{"compound": "alpha-Al2O3", "space_group": "R-3c", "system": "C on Al's site next to La on Al's site, charge +2, spin 1/2, about C1 symmetry, nucleus: Al with 6 O at 1.80 to 1.98 Å, 1.85 Å from the atom with the most spin", "method": "DD-PBE0 on HSE06 geometries", "remark": "the isotropic part lacks core polarization", "a_iso(²⁷Al) [MHz]": -29.6, "²⁷Al dipolar hyperfine coupling b (A∥ = a_iso + 2b) [MHz]": -0.51}
{"compound": "wurtzite aluminum nitride", "system": "mercury substitutional on aluminum (Hg_{Al}), charge +1, spin 1, about Cs symmetry, nucleus: Al with 4 N at 1.87 to 1.90 Å, 3.84 Å from the atom with the most spin, mean of 2 alike", "method": "DD-PBE0 on HSE06 geometries", "remark": "the isotropic part lacks core polarization", "a_iso(²⁷Al) [MHz]": -3.57, "²⁷Al dipolar hyperfine coupling b (A∥ = a_iso + 2b) [MHz]": 0.52}